{"formula": "P at the In site near the interface of pseudomorphic In₀.₅Ga₀.₅As on an InP(001) substrate", "case": "6.8 Å from the interface 1 plane, in InP, coordinated to 4 P", "xc": "HSE06 hybrid DFT", "remark": "one site in one model; shallow levels aren't counted", "stable charge state q at EF = EV (In₀.₅Ga₀.₅As) [e]": 2, "stable defect charge state at EF = EC of In₀.₅Ga₀.₅As [e]": 1}